Calculated properties

We ran LDA on MgGeP2 (space group I-42d) and found that its formation energy from the elements is -0.27 eV/atom.
We ran PET-OMat-S (machine-learned potential) on ZrWB4 (space group Immm) and found that its formation energy from the elements is -0.54 eV/atom.